Calculated properties

1. hydrogen-covered silicon (001)-2×1 surface containing nonrebonded SB steps, reaction GeH4(g) + H* → GeH3* + H2(g) (exchange with a surface group; the molecule's Ge atom gives one of its own H atoms to the leaving group, and takes the surface's) at a surface Si atom at a step's edge, 4.73 nm² cell: ωB97M-V//r2SCAN+rVV10 (remark: not checked against measurements) E_ads of the unreacted molecule (negative = bound) -0.28 eV, reaction energy from separated reactants to separated products -0.13 eV, reaction energy ΔE, separated reactants → adsorbed products (before desorption) -0.17 eV, desorption energy of the gaseous product 0.04 eV
2. non-crystalline SiO2 bearing 4.1 fluorine atoms per nm², etch step (*O)SiF3 + FNO(g) → *ONO + SiF4(g) (FNO breaking the last Si-O back bond; once the site has reacted with 1 HF), at the Si that starts bonded to F at 1.56, F at 1.57, F at 1.57 and O at 1.61 Å, whose 1.61 Å bond breaks, 1.45 nm² cell: HSE06-D3(BJ)//r2SCAN+rVV10 (remark: not checked against measurements; one patch of a glass that a learned potential made; one site of one small amorphous model; the surface is metastable, as it has a lower form) adsorption energy ΔE_ads of the unreacted species (more negative = more strongly bound) -0.14 eV, reaction energy from separated reactants to separated products -0.04 eV, reaction energy from separated reactants to separated products at the most favorable site found -0.15 eV, energy of the adsorbed products relative to the separated reactants -0.24 eV, desorption energy of the gas-phase product 0.20 eV